Simulation summary

formula, space group, system, theory, remark, result, measured
Al4CuRh, I422, "Sn-for-Al substitution, site fraction 1/16", PBE, -, lattice constant a 6.083 Å; lattice constant c 5.073 Å; mean distance from the doped site to its 15 nearest neighbours 3.048 Å; change in volume per atom 2.150 %, -
Sn2Pb2SeS3, -, isolated sheet, PW91, doubtful, electron affinity 2.67 eV, -
ZnSiO3 (zinc metasilicate), C2/m, -, MACE-MPA-0+D3(BJ) (machine-learned potential), -, formation energy -2.25 eV per atom, ZnSiO3 (phase not stated): formation enthalpy -1260 kJ/mol (298 K)
Nb3CN2, P-6m2, "Ta substituting for Nb (next to 6 N), 1 in 12", PBEsol, -, density of states within about 0.4 eV of the Fermi level 0.388 states/eV per atom, -
SnSiO4, Cmmm, "F-for-O substitution (next to 2 Si), 25% F doping, +1% biaxial strain in the (001) plane ({001} in the parent tetragonal cell)", PBEsol, -, lattice constant a 6.338 Å; lattice constant b 6.501 Å; lattice constant c 3.208 Å; mean distance from the doped site to its 2 nearest neighbours 1.969 Å; change in volume per atom 9.198 %, -
SnPb4MgSe5S, Pm, -, PET-OMAD-S (machine-learned potential), -, bulk modulus 49 GPa, -
TaWGe2Si2, -, "(100) film, about 8 Å thick (on the ordered crystal's own axes), with C for the outermost Ge", PW91, -, density of states within about 0.2 eV of the Fermi level 0.524 states/eV per atom, -
Ni3CoO6, R3, -, PBEsol, -, calculated band gap 0.00 eV, -
Ni2Co3Ir, P-3m1, -, PBEsol, -, lattice constant a 2.542 Å; lattice constant c 12.12 Å; density 11.91 g/cm³; mean distance to the nearest neighbour 2.464 Å; shortest distance between two atoms 2.443 Å, -
Sn2SiGe3, P3m1, "neutral interstitial O atom, vs. pure elements, 24 atoms/cell", PBE, doubtful: it includes the strain energy of another functional's geometry, formation energy -1.82 eV, -
HfMoAs4, Cm, "(010) surface, 8.4 Å film", PBEsol, -, work function 4.50 eV, -
3R-molybdenum(IV) sulfide, R3m, "isolated sheet, 2L", r²SCAN+rVV10, -, hole mass (harmonic mean over directions) 0.932 m_e, -
MoSe2, -, "sheet, under +0.5% of biaxial strain in its plane", PBEsol, -, lattice constant a 3.283 Å; height between the outermost atoms 3.315 Å, -
CoNaOTe, R3m, -, PBEsol, -, density of states within about 0.2 eV of the Fermi level 0.694 states/eV per atom; mean Fermi velocity 2.320 10⁵ m/s; spin polarisation near the Fermi level -51.01 %; largest spin moment on one atom 1.587 μB, -
Bi2MnTe4, -, isolated sheet, PBEsol, -, electron affinity 4.14 eV, -
VGe2Sb(11-20), R3m, film 3.6 angstroms in thickness, PBEsol, -, calculated band gap 0.29 eV, -
CuAgMg2Sb2, R3m, "neutral Ag vacancy, 24-site supercell", PBE, -, density of states within about 0.4 eV of the Fermi level 0.189 states/eV per atom, -
Hg4TeSe3, P-43m, -, r²SCANh, -, calculated band gap 0.30 eV, -
SnGeSSe, R3m, "neutral Sn vacancy, 28-site supercell", r2SCAN, -, mean outward shift of the defect site's first shell of neighbours 0.141 Å; largest shift of a host atom 0.277 Å, -
SnTiS4, P2/m, "isolated sheet, 2L", rev-vdW-DF2, doubtful, density of states within about 0.2 eV of the Fermi level 0.187 states/eV per atom, -
NiPtGe2, Pmn21, -, PBE, -, volume 15.4 Å³ per atom, -
TiSiC2, P3m1, "Fe-for-Si substitution (site 4 of 4), site fraction 1/12", LAK, doubtful: it includes the strain energy of another functional's geometry, substitution energy 2.81 eV, -
NaKTe(001), Pnma, film 14.1 angstroms in thickness, HSE06@PBE, -, ionization potential 4.06 eV, -
MgZnCd4O6, P3m1, -, AM05, doubtful: it includes the strain energy of another functional's geometry, energy of mixing from MgZn5O6 and MgCd5O6 in the P3m1 structure 26.05 meV/atom, -